DFT results

Ba2NiTeO6 (space group Fm-3m) was studied in DFT (LDA) (remark: not the ground state), where its magnetization M equals 0.2 μB per atom.
Within RS-DDH, Cu1 O3 Si1 (space group Pmma) (-0.5% (001) biaxial strain) (remark: not the ground state) is found to have a magnetization M of 0.2 μB per atom.
Cu3UO4 (space group I4/mmm) was studied in DFT-PBEsol, where its magnetization M equals 0.1 μB per atom.
Al1 B2 Fe1 O6 (space group R-3) was studied in PBEsol+U (remark: not the ground state), where its magnetization M equals 0.5 μB per atom.